First-principles data

[GGA-PBEsol] Li2YbErF8 (I-4) (remark: 4f moments left out): total magnetic moment per atom = 0.25 μB/atom